Calculated properties

With HSE06, we obtain for substitutional Mg on an Ga site with added H near the amorphous Al2O3/amorphous InGa3Zn2O8 interface (2.3 Å deep in a-InGa3Zn2O8, measured from interface 1) (remark: one site in one model; not checked against measurements) a passivation reaction energy (negative if exothermic) exchanging atoms with H2 molecules (Fermi level at mid-gap of amorphous InGa3Zn2O8) of -2.34 eV. With r2SCAN, we obtain for wurtzite AlN with Mg on 16.7% of the cation sites and Zr on 16.7% of the cation sites ((0001) film at +2% biaxial strain, one quasi-random Al32Mg8Zr8N48 cell) (remark: the same calculation in r2SCAN+rVV10 missed its lab check) an optical permittivity perpendicular to c of 4.94 and an optical permittivity along c of 5.17. Calculations on a vacancy–vacancy defect pair (V_N–V_Si) in beta-N4Si3 [#176] (charge 0, spin 1/2, on the N site with 3 Si at a mean 1.73 Å, about Cs symmetry, nucleus: Si with 4 N at 1.71 to 1.75 Å, 1.71 Å from the atom with the most spin, mean of 2 alike) with HSE06 (remark: the isotropic part lacks core polarization) yield an isotropic ²⁹Si hyperfine coupling a of 29.3 MHz and an axial ²⁹Si hyperfine coupling b (A∥ = a + 2b) of -1.56 MHz. Calculations on the Ir/B/Ir sandwich with fcc (111) leads and an B coverage of 6.9 atoms/nm² (bottom to top, close-packed rows parallel, leads twinned) with PBEsol+SOC + Landauer transport (remark: the same calculation in r2SCAN missed its lab check on sharp joins of pure metals; an idealized interface) yield a specific resistance of 0.736 fΩ m², a mean electron reflection probability of 57.1 % and a Landauer conductance per area of 0.7765 ×10¹⁵ S/m².